r2SCAN+rVV10 predicts that a neutral vacancy on the Se sublattice (site 2 of 3) in orthorhombic Mo<sub>3</sub>WSe<sub>6</sub>Te<sub>2</sub> in Imm2 (cell size N<sub>atoms</sub> = 24) has a theoretical energy gap between occupied and unoccupied states of 0.198 eV.